Simulation summary

At the PBE+U level, Cu6MnO8 (space group Fm-3m) shows a magnetic moment of 0.18 Bohr magnetons per atom.
At the PBE+D3(BJ) level, trigonal ordered HfS0.5Se1.5 (space group P3m1, #156) shows a lattice parameter a of 3.686 angstrom, a c lattice constant of 12.00 angstrom, a mass per unit volume of 7.360 g cm⁻³, a nearest-neighbor distance averaged over all atoms of 2.623 angstrom, a minimum distance from S to its nearest neighbors of 2.540 angstrom and a longest S–neighbour distance in the first coordination sphere of 2.540 angstrom.